DFT results

r2SCAN predicts that PtPdTi<sub>4</sub> in P4/mmm has a computed SOC-corrected band gap of 0.00 eV.
r2SCAN+U gives ReCe<sub>4</sub>Br<sub>5</sub> in C2/m a computed SOC-corrected band gap of 0.00 eV.